crystal & space group & measured & functional & calculated bandgap [eV] \\
\hline
ordered Mg$_{0.25}$Hg$_{0.75}$Te & Pmn2$_1$ & - & HSE06 & 0.8 \\
ULa₂Ba₃P₆ & C2/m & - & HSE06 & 1.1 \\
K2SeBr6 & Fm-3m & - & HSE06 & 2.3 \\
Nb$_3$Mn & Cmcm & - & r²SCAN & 0.0 \\
SrNiPdAs$_2$ & I$\bar{4}$m2 & - & r²SCAN & 0.0 \\
BaYCuTe$_2$S & Cmcm & - & HSE06 & 1.2 \\
KScIn$_2$Cl$_6$ & R$\bar{3}$ & - & HSE06 & 4.1 \\
YScAu$_2$ & P4/mmm & - & r²SCAN & 0.0 \\
SrGeO$_2$S & Cmcm & - & HSE06 & 4.2 \\
ScP$_2$Se$_6$ & R3 & - & HSE06 & 0.0 \\
ordered Hf$_{0.75}$Ti$_{0.25}$C & Pm$\bar{3}$m & - & HSE06 & 0.0 \\
RbNaO & P4/nmm & - & HSE06 & 3.7 \\
C$_{18}$H$_{26}$Mo$_4$N$_6$O$_{14}$ & P$\bar{1}$ & - & HSE06 & 3.8 \\
MgGe$_2$Br$_6$ & C2/m & - & HSE06 & 3.3 \\
RbNaTcO4 & I-4 & - & HSE06 & 1.6 \\
LiBaAgAs$_2$ & I$\bar{4}$m2 & - & HSE06 & 0.0 \\
La$_5$Zn$_2$Sb & I4/mcm & - & r²SCAN & 0.0 \\
LiYMo$_3$O$_8$ & P3m1 & - & HSE06 & 1.5 \\
C$_{11}$H$_{20}$Cl$_3$NO$_3$ & P2$_1$ & - & r2SCAN+rVV10 & 4.4 \\
C$_{10}$H$_{10}$N$_8$ & P2$_1$/c & - & HSE06 & 2.1 \\
Ca$_2$LaCu$_2$Al$_7$ & R$\bar{3}$m & - & r²SCAN & 0.0 \\
K$_3$NaCr$_2$Cl$_9$ & P$\bar{3}$m1 & - & HSE06 & 0.5 \\
Tl$_5$PaSe$_5$ & C2/m & - & r2SCAN+rVV10 & 1.1 \\
trigonal chromium(III) sulfide & - & Cr2S3 (phase not stated): band gap = 0.9 eV (n-type) & HSE06 & 1.4 \\